DFT results

* supported Fe_6 cluster on bare TiN(111), Ti-terminated, most favorable lying-down configuration: DFT-PBEsol (remark: the slab's magnetism may be an artefact; its magnetic state differs between methods) shortest intracluster Fe–Fe distance 2.35 Å, shortest bond length to surface Ti 2.36 Å, net atomic charge summed over the cluster, Bader method -3.08 e, net Hirshfeld spin moment of the cluster 12.9 μ_B, E_adh, frozen free-cluster reference (positive = bound) 16.03 eV